formula	symmetry	case	theory	remark	result
hydroxylated α-cristobalite SiO2(101) (single silanols, 4.9 OH/nm²)	-	surface O atom (bonded to Si, and to Hf of the adsorbate; 0.3 Å below the adsorbate-free surface's top heavy atom) beside the adsorbed product of the step O-Hf(C5H5)(NMe2)2* + HCOOH → O-Hf(C5H5)(NMe2)(O2CH)* + HNMe2 (earlier: HfCp(NMe2)3 binds at O-H and loses NMe2 as HNMe2), coverage 0.61 per nm²	r²SCAN+rVV10	the product may have lower forms	bond length O-Si 1.59 Å; bond length O-Hf (to the adsorbate) 1.98 Å
HF2⁻-induced cleavage in water of the Si-Si bond in the Si(OH)-Si dimer of a silicon cluster model (a nine-atom Si(100) cage plus H caps)	-	3 further explicit waters, etchant at 1 mol/L, associative path	LC-ωPBE-D3(BJ)/SMD//B3LYP-D4	this method missed its lab check	Gibbs energy barrier at 25 °C (largest rise from the reactants or any minimum reached first) 64.5 kJ/mol; log10 of the Eyring rate per bond in s⁻¹ (25 °C, 1 mol/L of etchant) 1.5
clean Ru(0001)	-	reaction Hf(NEtMe)4 → Hf(NEtMe)3* + NEtMe* (Hf(NEtMe)4 = tetrakis(ethylmethylamido)hafnium) at a full inhibitor layer of acetylacetone (enol) (bound by Hacac → C5H7O2* + ½ H2; 2.5 per nm²), less one molecule per cell,, 1.57 nm² cell, gas at 10 Pa	transition-state theory on optB88-vdW//r²SCAN+rVV10	not checked against measurements; from a constrained structure, not a true saddle; other bonds change too; the product can fall back, so it assumes a further step that takes 1 s; with estimated vibrations	log10 of the net rate per site in s⁻¹, ignoring competing reactions (150 °C) -10.8; log10 of the net rate per site in s⁻¹, ignoring competing reactions (250 °C) -12.5; log10 of the net rate per site in s⁻¹, ignoring competing reactions (350 °C) -13.7
gaseous CrOF4	-	name: tetrafluorooxochromium	PBE0-D3(BJ)//ωB97X-D3(BJ)	not checked against measurements	vertical electron affinity 5.15 eV; adiabatic electron affinity 5.49 eV; anion vertical detachment energy 5.86 eV
clean Si(001)-2×1 with +1.5% in-plane biaxial strain	-	neutral Sn atom on Si's site, 2.44 nm² cell	r²SCAN+rVV10	this method missed its lab check; includes a rearrangement of the surface	segregation energy from the ninth atomic layer to the third atomic layer (under a dimer row) (negative if favourable) -0.09 eV
tetragonal BaTiO3	#99	Cl on the O site, on the 1b site with 2 Ti neighbours at a mean 2.05 Å	DD-RSH-CAM	the perfect host is probably unstable at 0 K; this method missed its lab check on levels	emission width at 300 K (hole capture at charge 0) 0.66 eV
gaseous Ir(NH3)⁻	-	triplet, in loosely held pieces, anion of: ammineiridium	r²SCAN-D4//ωB97X-D3(BJ)	the singlet is spin-contaminated, so the true gap is probably about twice this	electronic energy of the singlet relative to the triplet 0.54 eV
interstitial hydrogen near the interface between amorphous Al2O3 and the underlying amorphous InGa3Zn2O8	-	1.5 Å into the amorphous InGa3Zn2O8 from interface 2, bonded to 1 O at charge +1, bonded to 1 Al + 1 Zn at charge -1	HSE06 hybrid DFT	one site in one model; one charge is only metastable; the glass itself may hold the carrier; this method missed its lab check; includes rebonding	mass-weighted displacement ΔQ between the charge states (+1/-1) 15.1 amu^½ Å
an extra Co atom in borosilicate glass with four B to 15 Si	-	charge +1, mean over cells' lowest sites	r2SCAN meta-GGA	the glass is a bond-switching model	Bader charge of Co 0.80 e; net spin moment 2 μB
amorphous InGaZnO4 with a surface OH density of 6.9 nm⁻²	-	C atom (bonded to H, 2 C and Zr; one of 5 alike) of intact adsorbed ZrCp(NMe2)3, coverage 0.86 per nm²	HSE06 ΔSCF on r²SCAN+rVV10 geometries	its lab check passed, but had no case like this; one small patch, and a learned potential made the glass; the surface is metastable, as it has a lower form; at best metastable, as a reacted form is lower	core-level C 1s binding energy (from the vacuum level of the adsorbate-free surface, calibrated to one measured line) 290.21 eV
reaction Co(Me-amd)2* → Co(CH3NC(CH2)NCH3)(Me-amd)* + H* on Si-terminated CoSi2(111)	-	Me-amd: N,N'-dimethylacetamidinate	RPBE//rev-vdW-DF2	-	activation barrier from the adsorbed reactant 1.05 eV; energy of the transition state relative to the gas-phase reactant -0.73 eV
amorphous Al2O3 with 7.2 OH per nm²	-	HfCl4 adsorbed on a full inhibitor layer of butylphosphonic acid (bound by BuPO3H2 + OH* → PC4H10O3* + H2O; 5.4 per nm²), 1.11 nm² cell, gas at 10 Pa	transition-state theory on HSE06-D3(BJ)//r²SCAN+rVV10	not checked against measurements; one patch of a glass that a learned potential made; the reference layer relaxed to a lower form; the slab has a lower form; with estimated vibrations	log10 of the equilibrium fractional coverage by the intact molecule, ignoring reactions (250 °C) -8.8
o-HfO2:Zr (Pca2₁, 50% of cations) with the dopants filling successive neighbouring cation planes stacked along [010]	-	stress-free, Hf16Zr16O64 cell, lowest unconstrained path found for polarization reversal in 32 formula units	r²SCAN+rVV10	-	volume per cation site (at the transition state) 33.20 Å³; computed band gap (at the transition state) 4.62 eV
dissociation of IrI4⁻ into IrI3 and I⁻ in the gas phase	-	-	ωB97M-V//ωB97X-D3(BJ)	not checked against measurements; a ground state's spin is unsure	dissociation energy at 0 K 2.91 eV
polar orthorhombic HfO2 (space group 29) with cation-site Fe at 6.25% and compensating O vacancies on 1.56% of the O sublattice	-	stress-free, one quasi-random Hf30Fe2O63 cell, uniform polarization reversal with oxygen crossing the cation planes, through Pbcm	r²SCAN+rVV10	this method missed its lab check; real films switch at far lower fields	intrinsic coercive field from the path's steepest slope (forward) 16.0 MV/cm; intrinsic coercive field from the path's steepest slope (backward) 15.8 MV/cm
gas-phase reaction RuCp2 + Si(NH2)4 → Ru(NHSi(NH2)3)Cp + CpH	-	second reactant: a molecular model of an amino group; surface modeled: silicon nitride	PBE0-D3(BJ)//ωB97X-D3(BJ)	not checked against measurements; the new group bends back onto the metal, which a surface may not allow	reaction enthalpy at 298 K 203.9 kJ/mol